{"formula": "monoclinic Ga2 O3", "sg": "C2/m, monoclinic", "case": "β-gallia structure, lattice parameters b < c < a, monoclinic angle 104°, uniaxially strained normal to the (001) plane, laterally clamped", "xc": "r²SCAN", "separation of the gallium–oxygen neighbours most extended by the load at 0% applied tensile strain [angstrom]": 2.078, "separation of the gallium–oxygen neighbours most extended by the load at 1.2% applied tensile strain [angstrom]": 2.089, "separation of the gallium–oxygen neighbours most extended by the load at 3% applied tensile strain [angstrom]": 2.104, "separation of the gallium–oxygen neighbours most extended by the load at 6% applied tensile strain [angstrom]": 2.135, "separation of the gallium–oxygen neighbours most extended by the load at 7.5% applied tensile strain [angstrom]": 2.158, "separation of the gallium–oxygen neighbours most extended by the load at 9% applied tensile strain [angstrom]": 2.178}